First-principles data

Al2ScN3 (P3m1) | PBE | average electron effective mass: 1.07 m_e
NaCl-type BaSe, at 3 gigapascals | LDA | average electron effective mass: 0.36 m_e
Mg3HgSe4 (P-43m) | LDA | average electron effective mass: 0.13 m_e
Zn2SeTe (P-4m2), +1% uniaxial strain along [001] | PBEsol | average electron effective mass: 0.08 m_e
BeZnS2 (P3m1), +1% uniaxial strain along [0001] | r²SCAN | average electron effective mass: 0.48 m_e
ScGaAlN3 (P3m1) | PBE | average electron effective mass: 0.47 m_e
MgGeO3 ilmenite, at 12 gigapascals | GLLB-SC | average electron effective mass: 0.42 m_e
ordered AlAs0.5Sb0.5 (P-4m2) | RPBE | average electron effective mass: 0.15 m_e